Computed values

Within transition-state theory on r²SCAN+rVV10, one CO2 molecule in amorphous SiO2 with one OH group to six Si (modelled as Si36O75H6) (at one cell's bottleneck, in a ring of 10 Si and 10 O atoms, centred 1.91 Å from the nearest atom of the undisturbed glass, closest contact O to H 2.18 Å) (remark: not checked against measurements; the glass is a bond-switching model; may hold only below about 10^4 Pa; uncertain by an order of magnitude or more; a real film may be far more permeable) is found to have a log10 permeability coefficient (mol m⁻¹ s⁻¹ Pa⁻¹) for that cell at 25 °C, dilute gas of -31.9.
One He atom in glassy Ta2O5 (at one cell's bottleneck, in a ring of 7 Ta and 7 O atoms, centred 1.73 Å from the nearest atom of the undisturbed glass, closest contact He to O 2.09 Å) was studied in transition-state theory on r²SCAN+rVV10 (remark: not checked against measurements; a learned potential made the glass; uncertain by an order of magnitude or more; a real film may be far more permeable), where its log10 permeability coefficient (mol m⁻¹ s⁻¹ Pa⁻¹) for that cell at 25 °C, dilute gas equals -27.7, its log10 permeability coefficient (mol m⁻¹ s⁻¹ Pa⁻¹) for that cell at 200 °C, dilute gas equals -22.4 and its log10 permeability coefficient (mol m⁻¹ s⁻¹ Pa⁻¹) for that cell at 400 °C, dilute gas equals -19.7.
Within transition-state theory on r²SCAN+rVV10, one Kr atom in amorphous Si3N4 (at one cell's bottleneck, in a ring of 5 Si and 5 N atoms, centred 1.68 Å from the nearest atom of the undisturbed glass, closest contact Kr to Si 2.39 Å) (remark: not checked against measurements; a learned potential made the glass; bonds of the glass change; a lower path may be missing; uncertain by an order of magnitude or more; a real film may be far more permeable) is found to have a log10 permeability coefficient (mol m⁻¹ s⁻¹ Pa⁻¹) for that cell at 25 °C, dilute gas of -164.6, a log10 permeability coefficient (mol m⁻¹ s⁻¹ Pa⁻¹) for that cell at 200 °C, dilute gas of -109.1, a log10 permeability coefficient (mol m⁻¹ s⁻¹ Pa⁻¹) for that cell at 400 °C, dilute gas of -81.0 and a log10 permeability coefficient (mol m⁻¹ s⁻¹ Pa⁻¹) for that cell at 900 °C, dilute gas of -52.6.
Within transition-state theory on r²SCAN+rVV10, one NH3 molecule in hydrogenated amorphous silicon, with 10% H (modelled as H12Si108) (at one cell's bottleneck, centred 1.72 Å from the nearest atom of the undisturbed glass, closest contact H to H 1.70 Å) (remark: not checked against measurements; a learned potential made the glass; may hold only below about 10^-5 Pa; for the intact gas, which may also react with the glass; what the saddle joins is unconfirmed; a lower path may be missing; the top is approximate, as no saddle converged; uncertain by an order of magnitude or more; a real film may be far more permeable) is found to have a log10 permeability coefficient (mol m⁻¹ s⁻¹ Pa⁻¹) for that cell at 25 °C, dilute gas of -43.0.
Within transition-state theory on r²SCAN+rVV10, one CO2 molecule in amorphous SiO2 (at one cell's bottleneck, in a ring of 9 Si and 9 O atoms, centred 2.2 Å from the nearest atom of the undisturbed glass, closest contact C to O 2.49 Å) (remark: not checked against measurements; a learned potential made the glass; may hold only below about 10^4 Pa; uncertain by an order of magnitude or more; a real film may be far more permeable) is found to have a log10 permeability coefficient (mol m⁻¹ s⁻¹ Pa⁻¹) for that cell at 25 °C, dilute gas of -24.6.
One Xe atom in FSG (SiOF) with 7 at.% F (modeled as Si36F8O68) (at one cell's bottleneck, in a ring of 11 Si and 11 O atoms, centred 2.09 Å from the nearest atom of the undisturbed glass, closest contact Xe to O 2.99 Å) was studied in transition-state theory on r²SCAN+rVV10 (remark: not checked against measurements; the glass is a bond-switching model; uncertain by an order of magnitude or more; a real film may be far more permeable), where its log10 permeability coefficient (mol m⁻¹ s⁻¹ Pa⁻¹) for that cell at 25 °C, dilute gas equals -38.7, its log10 permeability coefficient (mol m⁻¹ s⁻¹ Pa⁻¹) for that cell at 200 °C, dilute gas equals -29.7, its log10 permeability coefficient (mol m⁻¹ s⁻¹ Pa⁻¹) for that cell at 400 °C, dilute gas equals -25.2 and its log10 permeability coefficient (mol m⁻¹ s⁻¹ Pa⁻¹) for that cell at 900 °C, dilute gas equals -20.5.
Within transition-state theory on r²SCAN+rVV10, one triplet O2 molecule in glassy HfSiO4 (at one cell's bottleneck, in a ring of 3 Hf, 4 Si and 7 O atoms, centred 1.88 Å from the nearest atom of the undisturbed glass, closest contact O to O 2.37 Å) (remark: not checked against measurements; a learned potential made the glass; bonds of the glass change; the search can miss sites where the gas takes an electron or reacts; the energy may include a settling of the glass; uncertain by an order of magnitude or more; a real film may be far more permeable) is found to have a log10 permeability coefficient (mol m⁻¹ s⁻¹ Pa⁻¹) for that cell at 25 °C, dilute gas of -39.9, a log10 permeability coefficient (mol m⁻¹ s⁻¹ Pa⁻¹) for that cell at 200 °C, dilute gas of -30.8, a log10 permeability coefficient (mol m⁻¹ s⁻¹ Pa⁻¹) for that cell at 400 °C, dilute gas of -26.1 and a log10 permeability coefficient (mol m⁻¹ s⁻¹ Pa⁻¹) for that cell at 900 °C, dilute gas of -21.3.
Within transition-state theory on r²SCAN+rVV10, one Kr atom in H-containing amorphous SiOCN (11 at.% H, simulated as Si40O40N18C10H14) (at one cell's bottleneck, in a ring of 7 Si, 2 N and 5 O atoms, centred 1.83 Å from the nearest atom of the undisturbed glass, closest contact Kr to O 2.57 Å) (remark: not checked against measurements; the glass is a bond-switching model; may hold only below about 10^4 Pa; uncertain by an order of magnitude or more; a real film may be far more permeable) is found to have a log10 permeability coefficient (mol m⁻¹ s⁻¹ Pa⁻¹) for that cell at 25 °C, dilute gas of -73.1.
One CO2 molecule in borophosphosilicate glass (Si28B6P4O75, B:P:Si = 3:2:14) was studied in transition-state theory on rev-vdW-DF2 on r²SCAN+rVV10 geometries (remark: not checked against measurements; the glass is a bond-switching model; may hold only below about 10^4 Pa; uncertain by an order of magnitude or more; a real film may be far more permeable), where its dilute-gas permeability at 25 °C (log10 of the value in mol/(m s Pa), median of 5 cells) equals -34.0.
One H2 molecule in amorphous AlN (at one cell's bottleneck, in a ring of 3 Al and 3 N atoms, centred 1.78 Å from the nearest atom of the undisturbed glass, closest contact H to Al 1.76 Å) was studied in transition-state theory on r²SCAN+rVV10 (remark: not checked against measurements; a learned potential made the glass; for the intact gas, which may also react with the glass; uncertain by an order of magnitude or more; a real film may be far more permeable), where its log10 permeability coefficient (mol m⁻¹ s⁻¹ Pa⁻¹) for that cell at 25 °C, dilute gas equals -82.5, its log10 permeability coefficient (mol m⁻¹ s⁻¹ Pa⁻¹) for that cell at 200 °C, dilute gas equals -57.1 and its log10 permeability coefficient (mol m⁻¹ s⁻¹ Pa⁻¹) for that cell at 400 °C, dilute gas equals -44.3.
Within transition-state theory on r²SCAN on r²SCAN+rVV10 geometries, one HCl molecule in organosilicate glass (SiCOH) with one methyl group to three Si (modelled as Si30C10O55H30) (remark: not checked against measurements; the glass is a bond-switching model; uncertain by an order of magnitude or more; a real film may be far more permeable; in some cells one of the path's saddles is unconfirmed, so the barrier may be too low, or the top is approximate, as no saddle converged, or what the saddle joins is unconfirmed, or a lower path may be missing) is found to have a dilute-gas permeability at 200 °C (log10 of the value in mol/(m s Pa), median of 5 cells) of -22.6 and a dilute-gas permeability at 400 °C (log10 of the value in mol/(m s Pa), median of 5 cells) of -20.3.
Within transition-state theory on r²SCAN+rVV10, one HCl molecule in Si27C18O45H54 supercell representing low-k OSG (SiCOH) with 2 terminal methyls per 3 Si (remark: not checked against measurements; the glass is a bond-switching model; uncertain by an order of magnitude or more; a real film may be far more permeable; in some cells one of the path's saddles is unconfirmed, so the barrier may be too low, or a lower path may be missing, or the top is approximate, as no saddle converged, or what the saddle joins is unconfirmed) is found to have a dilute-gas permeability at 200 °C (log10 of the value in mol/(m s Pa), median of 5 cells) of -15.3 and a dilute-gas permeability at 400 °C (log10 of the value in mol/(m s Pa), median of 5 cells) of -15.0.
One CO molecule in H-containing amorphous SiBCN (8 at.% H, simulated as Si28B24N54C8H10) was studied in transition-state theory on r²SCAN+rVV10 (remark: not checked against measurements; the glass is a bond-switching model; for the intact gas, which may also react with the glass; may be too low, as a cell with no path isn't counted; uncertain by an order of magnitude or more; a real film may be far more permeable), where its dilute-gas permeability at 200 °C (log10 of the value in mol/(m s Pa), median of 4 cells) equals -26.2 and its dilute-gas permeability at 400 °C (log10 of the value in mol/(m s Pa), median of 4 cells) equals -23.0.
One Ar atom in amorphous Si42C10O64 cell representing H-free SiOC with 9 at.% C (at one cell's bottleneck, in a ring of 7 Si and 7 O atoms, centred 2.26 Å from the nearest atom of the undisturbed glass, closest contact Ar to O 2.60 Å) was studied in transition-state theory on r²SCAN+rVV10 (remark: not checked against measurements; the glass is a bond-switching model; uncertain by an order of magnitude or more; a real film may be far more permeable), where its log10 permeability coefficient (mol m⁻¹ s⁻¹ Pa⁻¹) for that cell at 200 °C, dilute gas equals -25.4, its log10 permeability coefficient (mol m⁻¹ s⁻¹ Pa⁻¹) for that cell at 400 °C, dilute gas equals -22.1 and its log10 permeability coefficient (mol m⁻¹ s⁻¹ Pa⁻¹) for that cell at 900 °C, dilute gas equals -18.7.
Within transition-state theory on r²SCAN+rVV10, one NO molecule in glassy Si4O5N2 (at one cell's bottleneck, in a ring of 7 Si, 2 N and 5 O atoms, centred 1.81 Å from the nearest atom of the undisturbed glass, closest contact N to O 2.17 Å) (remark: not checked against measurements; a learned potential made the glass; the search can miss sites where the gas takes an electron or reacts; uncertain by an order of magnitude or more; a real film may be far more permeable) is found to have a log10 permeability coefficient (mol m⁻¹ s⁻¹ Pa⁻¹) for that cell at 25 °C, dilute gas of -51.6, a log10 permeability coefficient (mol m⁻¹ s⁻¹ Pa⁻¹) for that cell at 200 °C, dilute gas of -38.5, a log10 permeability coefficient (mol m⁻¹ s⁻¹ Pa⁻¹) for that cell at 400 °C, dilute gas of -31.8 and a log10 permeability coefficient (mol m⁻¹ s⁻¹ Pa⁻¹) for that cell at 900 °C, dilute gas of -24.9.
One Xe atom in hydrogenated amorphous SiCN with 39 atomic percent hydrogen (simulated as Si36N22C28H54) was studied in transition-state theory on r²SCAN+rVV10 (remark: not checked against measurements; the glass is a bond-switching model; uncertain by an order of magnitude or more; a real film may be far more permeable), where its dilute-gas permeability at 25 °C (log10 of the value in mol/(m s Pa), median of 5 cells) equals -39.5, its dilute-gas permeability at 200 °C (log10 of the value in mol/(m s Pa), median of 5 cells) equals -30.3 and its dilute-gas permeability at 400 °C (log10 of the value in mol/(m s Pa), median of 5 cells) equals -25.5.